GGA-PBEsol predicts that Sr2Mn3As2O2 (I-4m2) (on the lattice of Ba2Mn3As2O2) has a net moment of 0.47 μB per atom.
LDA gives MnAu5 intermetallic (P-62m, hexagonal) (at a pressure of 6 GPa) a net moment of 0.70 μB per atom.
HISS gives CaFeOS (P21) (-2.4% biaxial strain in the (100) plane) a net moment of 0.00 μB per atom.
N12 gives RhNiAg4 intermetallic (Pmmm, orthorhombic) a net moment of 0.08 μB per atom.
HSE gives ZrPtCoAl intermetallic (F-43m, cubic) (remark: not the ground state) a net moment of 0.50 μB per atom.
mBEEF predicts that the gadolinium silver silicide GdAg2Si2 (I4/mmm, tetragonal) has a net moment of 0.00 μB per atom.
MS-B86bl predicts that CoNiCu2 intermetallic (I-4m2, tetragonal) has a net moment of 0.61 μB per atom.
HSE12 predicts that the manganese silicide MnSi4 (I4/mmm, tetragonal) has a net moment of 0.39 μB per atom.
LDA predicts that manganese gallium selenide (I-4, tetragonal) ((001)-plane biaxial strain: -1.2%) has a net moment of 0.71 μB per atom.
HSE gives Fe6Ni3Si2Ge (Imm2) a net moment of 1.50 μB per atom.
GGA-PBEsol gives MnCo2Pb intermetallic (Fm-3m, cubic) a net moment of 1.27 μB per atom.
WC gives BaMnPF (P4/nmm) a net moment of 0.36 μB per atom.